DFT results

beta1-NiZn (P4/mmm) ((101) top surface, current in that plane and perpendicular to [010], single crystal with fully diffuse surfaces) was studied in r²SCAN + a Boltzmann size-effect model (remark: not checked against measurements; its bulk resistivity comes from a calculation that missed its lab check), where its thin-film resistivity at 295 K and 5 nm thickness equals 8.75 micro-ohm cm, its thin-film resistivity at 295 K and 10 nm thickness equals 6.32 micro-ohm cm and its thin-film resistivity at 295 K and 20 nm thickness equals 4.94 micro-ohm cm.
Within r²SCAN + a Boltzmann size-effect model, epsilon1-Cu₃Ge ((110) top surface, current in that plane and perpendicular to [001], single crystal with fully diffuse surfaces, with the a axis shorter than b) (remark: not checked against measurements; its bulk resistivity comes from a calculation that missed its lab check) is found to have a thin-film resistivity at 295 K and 5 nm thickness of 16.7 micro-ohm cm, a thin-film resistivity at 295 K and 10 nm thickness of 12.0 micro-ohm cm and a thin-film resistivity at 295 K and 20 nm thickness of 9.39 micro-ohm cm.
Within r²SCAN + a Boltzmann size-effect model, half-Heusler MgAuSn (F4̄3m) ((001) top surface, current in that plane and perpendicular to [110], single crystal with fully diffuse surfaces) (remark: not checked against measurements; its bulk resistivity comes from a calculation that missed its lab check) is found to have a thin-film resistivity at 295 K and 5 nm thickness of 18.2 micro-ohm cm, a thin-film resistivity at 295 K and 10 nm thickness of 13.3 micro-ohm cm and a thin-film resistivity at 295 K and 20 nm thickness of 10.4 micro-ohm cm.
MoNi3 (Pmmn) ((011) top surface, current along [100], single crystal with fully diffuse surfaces, with the a axis shorter than b) was studied in r²SCAN + a Boltzmann size-effect model (remark: not checked against measurements; its bulk resistivity comes from a calculation that missed its lab check), where its thin-film resistivity at 295 K and 5 nm thickness equals 72.6 micro-ohm cm, its thin-film resistivity at 295 K and 10 nm thickness equals 57.4 micro-ohm cm and its thin-film resistivity at 295 K and 20 nm thickness equals 50.2 micro-ohm cm.
CsCl-type LuPd (Pm3̄m) ((001) top surface, current along [100], single crystal with fully diffuse surfaces) was studied in r²SCAN + a Boltzmann size-effect model (remark: not checked against measurements; its bulk resistivity comes from a calculation that missed its lab check), where its thin-film resistivity at 295 K and 5 nm thickness equals 12.1 micro-ohm cm, its thin-film resistivity at 295 K and 10 nm thickness equals 10.1 micro-ohm cm and its thin-film resistivity at 295 K and 20 nm thickness equals 8.97 micro-ohm cm.
YAu₂ intermetallic (I4/mmm) ((110) top surface, current along [1-11], single crystal with fully diffuse surfaces) was studied in r²SCAN + a Boltzmann size-effect model (remark: not checked against measurements; its bulk resistivity comes from a calculation that missed its lab check), where its thin-film resistivity at 295 K and 5 nm thickness equals 23.2 micro-ohm cm, its thin-film resistivity at 295 K and 10 nm thickness equals 16.7 micro-ohm cm and its thin-film resistivity at 295 K and 20 nm thickness equals 13.2 micro-ohm cm.
Within r²SCAN + a Boltzmann size-effect model, Hf2PbC (P63/mmc) ((0001) top surface, current in that plane and perpendicular to [11-20], single crystal with fully diffuse surfaces) (remark: not checked against measurements; its bulk resistivity comes from a calculation that missed its lab check) is found to have a thin-film resistivity at 295 K and 5 nm thickness of 16.1 micro-ohm cm, a thin-film resistivity at 295 K and 10 nm thickness of 14.3 micro-ohm cm and a thin-film resistivity at 295 K and 20 nm thickness of 13.3 micro-ohm cm.
Within PBEsol + a Boltzmann size-effect model, γ-CuBe (averaged over orientations, single crystal with fully diffuse surfaces) (remark: not checked against measurements; its bulk resistivity comes from a calculation that missed its lab check) is found to have a thin-film resistivity at 295 K and 5 nm thickness of 9.83 micro-ohm cm, a thin-film resistivity at 295 K and 10 nm thickness of 7.03 micro-ohm cm, a thin-film resistivity at 295 K and 20 nm thickness of 5.49 micro-ohm cm and a thin-film resistivity at 295 K and 50 nm thickness of 4.54 micro-ohm cm.
Within PBEsol + a Boltzmann size-effect model, Cu2ScAl (Fm-3m) (averaged over orientations, single crystal with fully diffuse surfaces) (remark: not checked against measurements; its bulk resistivity comes from a calculation that missed its lab check) is found to have a thin-film resistivity at 295 K and 5 nm thickness of 26.4 micro-ohm cm, a thin-film resistivity at 295 K and 10 nm thickness of 20.1 micro-ohm cm, a thin-film resistivity at 295 K and 20 nm thickness of 16.7 micro-ohm cm and a thin-film resistivity at 295 K and 50 nm thickness of 14.8 micro-ohm cm.
Pt₂CuIn intermetallic (P4/mmm) ((110) top surface, current in that plane and perpendicular to [001], single crystal with fully diffuse surfaces) was studied in r²SCAN + a Boltzmann size-effect model (remark: not checked against measurements; its bulk resistivity comes from a calculation that missed its lab check), where its thin-film resistivity at 295 K and 5 nm thickness equals 24.9 micro-ohm cm, its thin-film resistivity at 295 K and 10 nm thickness equals 17.5 micro-ohm cm and its thin-film resistivity at 295 K and 20 nm thickness equals 13.3 micro-ohm cm.
Within r²SCAN + a Boltzmann size-effect model, Pd5ZnP (P4/mmm) ((111) top surface, current along [1-10], single crystal with fully diffuse surfaces) (remark: not checked against measurements; its bulk resistivity comes from a calculation that missed its lab check) is found to have a thin-film resistivity at 295 K and 5 nm thickness of 34.3 micro-ohm cm, a thin-film resistivity at 295 K and 10 nm thickness of 23.8 micro-ohm cm and a thin-film resistivity at 295 K and 20 nm thickness of 18.2 micro-ohm cm.
MgAu₂Ga intermetallic (P6₃/mmc) ((10-11) top surface, current along [-12-10], single crystal with fully diffuse surfaces) was studied in r²SCAN + a Boltzmann size-effect model (remark: not checked against measurements; its bulk resistivity comes from a calculation that missed its lab check), where its thin-film resistivity at 295 K and 5 nm thickness equals 19.6 micro-ohm cm, its thin-film resistivity at 295 K and 10 nm thickness equals 13.2 micro-ohm cm and its thin-film resistivity at 295 K and 20 nm thickness equals 9.77 micro-ohm cm.
Ni5Al3 (Cmmm) ((101) top surface, current along [010], single crystal with fully diffuse surfaces, with the a axis shorter than b) was studied in r²SCAN + a Boltzmann size-effect model (remark: not checked against measurements; its bulk resistivity comes from a calculation that missed its lab check), where its thin-film resistivity at 295 K and 5 nm thickness equals 37.6 micro-ohm cm, its thin-film resistivity at 295 K and 10 nm thickness equals 28.4 micro-ohm cm and its thin-film resistivity at 295 K and 20 nm thickness equals 23.4 micro-ohm cm.
Cu2Sb (P4/nmm) (averaged over orientations, single crystal with fully diffuse surfaces) was studied in r²SCAN + a Boltzmann size-effect model (remark: not checked against measurements; its bulk resistivity comes from a calculation that missed its lab check), where its thin-film resistivity at 295 K and 5 nm thickness equals 20.5 micro-ohm cm, its thin-film resistivity at 295 K and 10 nm thickness equals 15.2 micro-ohm cm, its thin-film resistivity at 295 K and 20 nm thickness equals 12.3 micro-ohm cm and its thin-film resistivity at 295 K and 50 nm thickness equals 10.5 micro-ohm cm.
V₃B₂ (vanadium boride) (P4/mbm) ((101) top surface, current along [010], single crystal with fully diffuse surfaces) was studied in r²SCAN + a Boltzmann size-effect model (remark: not checked against measurements; its bulk resistivity comes from a calculation that missed its lab check), where its thin-film resistivity at 295 K and 5 nm thickness equals 35.9 micro-ohm cm, its thin-film resistivity at 295 K and 10 nm thickness equals 24.2 micro-ohm cm and its thin-film resistivity at 295 K and 20 nm thickness equals 17.9 micro-ohm cm.
D022-TiGa₃ ((101) top surface, current in that plane and perpendicular to [010], single crystal with fully diffuse surfaces) was studied in r²SCAN + a Boltzmann size-effect model (remark: not checked against measurements; its bulk resistivity comes from a calculation that missed its lab check), where its thin-film resistivity at 295 K and 5 nm thickness equals 27.6 micro-ohm cm, its thin-film resistivity at 295 K and 10 nm thickness equals 20.1 micro-ohm cm and its thin-film resistivity at 295 K and 20 nm thickness equals 16.2 micro-ohm cm.
Within r²SCAN + a Boltzmann size-effect model, CrB-type VB (Cmcm) ((001) top surface, current in that plane and perpendicular to [100], single crystal with fully diffuse surfaces) (remark: not checked against measurements; its bulk resistivity comes from a calculation that missed its lab check) is found to have a thin-film resistivity at 295 K and 5 nm thickness of 20.0 micro-ohm cm, a thin-film resistivity at 295 K and 10 nm thickness of 14.6 micro-ohm cm and a thin-film resistivity at 295 K and 20 nm thickness of 11.6 micro-ohm cm.
Within r²SCAN + a Boltzmann size-effect model, Os₂Al₃ intermetallic (I4/mmm) ((100) top surface, current along [010], single crystal with fully diffuse surfaces) (remark: not checked against measurements; its bulk resistivity comes from a calculation that missed its lab check) is found to have a thin-film resistivity at 295 K and 5 nm thickness of 18.8 micro-ohm cm, a thin-film resistivity at 295 K and 10 nm thickness of 14.6 micro-ohm cm and a thin-film resistivity at 295 K and 20 nm thickness of 12.2 micro-ohm cm.
PdAl₂ intermetallic (Fm3̄m) ((111) top surface, current in that plane and perpendicular to [10-1], single crystal with fully diffuse surfaces) was studied in r²SCAN + a Boltzmann size-effect model (remark: not checked against measurements; its bulk resistivity comes from a calculation that missed its lab check), where its thin-film resistivity at 295 K and 5 nm thickness equals 15.0 micro-ohm cm, its thin-film resistivity at 295 K and 10 nm thickness equals 10.5 micro-ohm cm and its thin-film resistivity at 295 K and 20 nm thickness equals 8.23 micro-ohm cm.
SrPd5 (P6/mmm) ((11-20) top surface, current in that plane and perpendicular to [0001], single crystal with fully diffuse surfaces) was studied in r²SCAN + a Boltzmann size-effect model (remark: not checked against measurements; its bulk resistivity comes from a calculation that missed its lab check), where its thin-film resistivity at 295 K and 5 nm thickness equals 35.1 micro-ohm cm, its thin-film resistivity at 295 K and 10 nm thickness equals 28.6 micro-ohm cm and its thin-film resistivity at 295 K and 20 nm thickness equals 25.3 micro-ohm cm.
CaC2-type YC₂ ((100) top surface, current in that plane and perpendicular to [010], single crystal with fully diffuse surfaces) was studied in r²SCAN + a Boltzmann size-effect model (remark: not checked against measurements; its bulk resistivity comes from a calculation that missed its lab check), where its thin-film resistivity at 295 K and 5 nm thickness equals 16.3 micro-ohm cm, its thin-film resistivity at 295 K and 10 nm thickness equals 13.1 micro-ohm cm and its thin-film resistivity at 295 K and 20 nm thickness equals 11.5 micro-ohm cm.
Ni5Ga3 (Cmmm) ((011) top surface, current in that plane and perpendicular to [100], single crystal with fully diffuse surfaces, with the a axis shorter than b) was studied in r²SCAN + a Boltzmann size-effect model (remark: not checked against measurements; its bulk resistivity comes from a calculation that missed its lab check), where its thin-film resistivity at 295 K and 5 nm thickness equals 30.1 micro-ohm cm, its thin-film resistivity at 295 K and 10 nm thickness equals 23.2 micro-ohm cm and its thin-film resistivity at 295 K and 20 nm thickness equals 19.4 micro-ohm cm.
Within r²SCAN + a Boltzmann size-effect model, HfCo2Si2 (I4/mmm) ((100) top surface, current along [010], single crystal with fully diffuse surfaces) (remark: not checked against measurements; its bulk resistivity comes from a calculation that missed its lab check) is found to have a thin-film resistivity at 295 K and 5 nm thickness of 33.0 micro-ohm cm, a thin-film resistivity at 295 K and 10 nm thickness of 25.5 micro-ohm cm and a thin-film resistivity at 295 K and 20 nm thickness of 21.4 micro-ohm cm.
In (I4/mmm) ((001) top surface, current in that plane and perpendicular to [100], single crystal with fully diffuse surfaces) was studied in r²SCAN + a Boltzmann size-effect model, where its thin-film resistivity at 295 K and 5 nm thickness equals 18.7 micro-ohm cm, its thin-film resistivity at 295 K and 10 nm thickness equals 14.2 micro-ohm cm and its thin-film resistivity at 295 K and 20 nm thickness equals 11.9 micro-ohm cm.